Calculated properties

According to DFT-HSE06, Co2In2Ge (P-3m1) has an E_f of 0.2 eV per atom.

At the DFT-r2SCAN level, ordered HfCuSiAs0.5P0.5 (P4mm, No. 99) shows an E_f of -0.6 eV per atom.

According to WC, KIrO2 (P63/mmc) has an E_f of -1.0 eV per atom.

At the DFT-PBEsol level, Fe2Ni (Cmmm) shows an E_f of 0.0 eV per atom.

At the DFT-PBEsol level, La2IrTe (R-3m, No. 166) shows an E_f of -1.1 eV per atom.

At the DFT-r2SCAN level, K2MgZn2Se4 (C2/m, No. 12) shows an E_f of -1.2 eV per atom.

At the MACE-MPA-0 (machine-learned potential) level, Y3BiO4Se2 (Amm2) shows an E_f of -2.6 eV per atom.

According to DFT (LDA), InGa4Al2Sb7 (R3m, No. 160) (remark: doubtful: it includes the strain energy of another functional's geometry) has an E_f of -0.1 eV per atom.

According to DFT-r2SCAN, SnZn4Te5 (Imm2, No. 44) has an E_f of -0.4 eV per atom.

According to r²SCAN+rVV10, MoP (P-6m2) has an E_f of -0.7 eV per atom.

At the DFT (LDA) level, Ta3Au2 (I4/mmm, No. 139) (remark: doubtful: it includes the strain energy of another functional's geometry) shows an E_f of -0.2 eV per atom.

At the PET-OMAD-S (machine-learned potential) level, ordered Hf0.5Zr1.5Ag (P4mm, No. 99) shows an E_f of -0.1 eV per atom.

According to DFT-r2SCAN, FeRhCoSi (F-43m, No. 216) has an E_f of -0.4 eV per atom.

At the r²SCAN-L level, SrYIr4 (F-43m) shows an E_f of -0.6 eV per atom.

According to PET-OMat-S (machine-learned potential), Ta4CoP (I422, No. 97) has an E_f of -0.6 eV per atom.

At the AM05 level, KAgZn3S4 (Cm, No. 8) (remark: doubtful: it includes the strain energy of another functional's geometry) shows an E_f of -0.6 eV per atom.